Calculated properties

Q: What does r²SCAN give for a Ga atom (neighbours O at 1.88, 1.95, 2.03 and 2.11 Å; H at 1.55 Å; nearest metal Ga at 3.03 Å; 1.55 Å from the defect) at interstitial H (charge -1; as H on metal; nearest metals Ga at 1.6 Å, Ga at 2.7 Å, Ga at 3.2 Å, Ga at 3.2 Å and Zn at 3.4 Å) in amorphous Ga-Zn mixed oxide with a molar Ga-to-Zn ratio of 5:1 (remark: such values missed their lab check; a learned potential made the glass; usually not the lowest form at this charge; includes a lasting rearrangement of the glass)?
A: The quadrupole coupling C_Q of ⁷¹Ga is -21.9 MHz and the field-gradient asymmetry η is 0.70.

Q: What does r²SCAN give for a Ga atom (bonded to 5 O at 1.88 to 2.00 Å) in amorphous 1:4:1 indium-gallium-zinc oxide (defect-free, quenched sample 8) (remark: such values missed their lab check; a learned potential made the glass)?
A: The quadrupole coupling C_Q of ⁷¹Ga is 10.0 MHz and the field-gradient asymmetry η is 0.10.

Q: What does LAK on r²SCAN geometries give for a Ga atom (bonded to 5 O; 3.85 Å from the defect) at an O vacancy (charge 0; the missing O was bonded to 2 Ga and 1 Zn; nearest metals Ga at 1.4 Å, Ga at 1.5 Å, Zn at 2.1 Å, Zn at 3.1 Å and Ga at 3.1 Å) in amorphous Ga-Zn oxide (Ga:Zn = 2:1) (remark: such values missed their lab check; a learned potential made the glass)?
A: The quadrupole coupling C_Q of ⁷¹Ga is 14.5 MHz.

Task: estimate the r²SCAN result for a Ga atom (bonded to 4 O; 3.55 Å from the defect) at interstitial H (charge -1; as H on metal; nearest metals Ga at 1.5 Å, Ga at 2.5 Å, Ga at 2.8 Å, Ga at 3.2 Å and Ga at 3.4 Å) in am-Ga₂O₃ (remark: such values missed their lab check; a learned potential made the glass; usually not the lowest form at this charge).
Answer: quadrupole coupling C_Q of ⁷¹Ga -5.8 MHz and field-gradient asymmetry η 0.55

Task: estimate the LAK on r²SCAN geometries result for a Ga atom (bonded to 4 O; to 5 O without the defect; 2.19 Å from the defect) at an O vacancy with one H 4.1 Å away (charge +1; as H on metal; the missing O was bonded to 3 Ga; the metals nearest to the vacant site are Ga at 2.2 Å, Ga at 2.6 Å, Ga at 2.9 Å, Ga at 3.1 Å and Ga at 3.1 Å) in amorphous In-Ga mixed oxide with a molar In-to-Ga ratio of 1:5 (remark: such values missed their lab check; a learned potential made the glass).
Answer: quadrupole coupling C_Q of ⁷¹Ga -16.0 MHz

Task: estimate the HSE06 on r²SCAN geometries result for a Ga atom (with a share of the trapped electrons; neighbours O at 1.86, 1.93 and 2.12 Å; nearest metal In at 2.74 Å; 1.73 Å from the defect) at an O vacancy holding one H (charge -1; as H on metal; the missing O was bonded to 1 In and 2 Ga; nearest metals Ga at 1.7 Å, Ga at 1.9 Å, In at 2.2 Å, In at 3.2 Å and Ga at 3.5 Å) in amorphous In-Ga oxide (In:Ga = 1:2) (remark: such values missed their lab check; a learned potential made the glass; the structure isn't a minimum in HSE06; metals trap two of the electrons, and in HSE06 such forms are almost never as stable as charge +1).
Answer: quadrupole coupling C_Q of ⁷¹Ga -36.1 MHz and field-gradient asymmetry η 0.58